Computed values

1. Li2MnBr4 in No. 65: r2SCAN+U manganese 3d occupation number per atom 5.2, centroid of the occupied Mn 3d PDOS (E_VBM = 0) -3.18 eV, bromine 4p occupation number per atom 5.7, centroid of the occupied Br 4p PDOS (E_VBM = 0) -2.06 eV
2. Y4SbTe2Se in No. 10: r2SCAN+rVV10 tellurium 5s occupation number per atom 1.6, mean energy of the filled tellurium 5s states measured from the Fermi level -12.74 eV, tellurium 5p occupation number per atom 4.6, mean energy of the filled tellurium 5p states measured from the Fermi level -4.37 eV, selenium 4p occupation number per atom 4.6, mean energy of the filled selenium 4p states measured from the Fermi level -5.28 eV
3. Sc2RuGa8 in No. 123: r2SCAN gallium 4p occupation number per atom 2.0, mean energy of the filled gallium 4p states measured from the Fermi level -3.81 eV
4. CaNiPtGe2 in No. 119: r2SCAN germanium 4p occupation number per atom 3.2, mean energy of the filled germanium 4p states measured from the Fermi level -3.73 eV
5. Ca5(AsO4)3(O2) in P63/m: r2SCAN arsenic 4s occupation number per atom 0.5, mean energy of the filled arsenic 4s states measured from the Fermi level -9.31 eV, arsenic 4p occupation number per atom 1.2, mean energy of the filled arsenic 4p states measured from the Fermi level -5.87 eV, oxygen 2p occupation number per atom 5.0, mean energy of the filled oxygen 2p states measured from the Fermi level -3.71 eV
6. C5H5ClN2 in No. 14: r2SCAN+rVV10 carbon 2p occupation number per atom 2.7, centroid of the occupied C 2p PDOS (E_VBM = 0) -5.78 eV, hydrogen 1s occupation number per atom 0.6, centroid of the occupied H 1s PDOS (E_VBM = 0) -7.06 eV, nitrogen 2p occupation number per atom 3.9, centroid of the occupied N 2p PDOS (E_VBM = 0) -5.01 eV
7. Fe3VSe4 in P-4: r2SCAN iron 3d occupation number per atom 6.5, centroid of the occupied Fe 3d PDOS (E_VBM = 0) -2.83 eV, vanadium 3d occupation number per atom 4.0, centroid of the occupied V 3d PDOS (E_VBM = 0) -1.97 eV, selenium 4p occupation number per atom 4.7, centroid of the occupied Se 4p PDOS (E_VBM = 0) -3.88 eV
8. Ca2PdAl3 in No. 166: r2SCAN palladium 4d occupation number per atom 9.4, mean energy of the filled palladium 4d states measured from the Fermi level -3.34 eV, aluminum 3p occupation number per atom 2.7, mean energy of the filled aluminum 3p states measured from the Fermi level -2.64 eV
9. Na2Sc2TcO6 in No. 12: r2SCAN scandium 3d occupation number per atom 1.2, centroid of the occupied Sc 3d PDOS (E_VBM = 0) -3.79 eV, technetium 4d occupation number per atom 4.8, centroid of the occupied Tc 4d PDOS (E_VBM = 0) -3.22 eV, oxygen 2p occupation number per atom 5.0, centroid of the occupied O 2p PDOS (E_VBM = 0) -3.33 eV
10. Sn3(AsO4)F3 in No. 146: r2SCAN arsenic 4p occupation number per atom 1.2, centroid of the occupied As 4p PDOS (E_VBM = 0) -5.32 eV, oxygen 2p occupation number per atom 5.0, centroid of the occupied O 2p PDOS (E_VBM = 0) -3.16 eV, fluorine 2p occupation number per atom 5.6, centroid of the occupied F 2p PDOS (E_VBM = 0) -4.09 eV
11. IrGa in C2/m: r2SCAN iridium 5d occupation number per atom 8.1, mean energy of the filled iridium 5d states measured from the Fermi level -3.14 eV, gallium 4s occupation number per atom 1.0, mean energy of the filled gallium 4s states measured from the Fermi level -8.13 eV, gallium 4p occupation number per atom 2.1, mean energy of the filled gallium 4p states measured from the Fermi level -5.06 eV
12. Y4NSeS2 in No. 10: r2SCAN sulfur 3p occupation number per atom 4.7, mean energy of the filled sulfur 3p states measured from the Fermi level -5.10 eV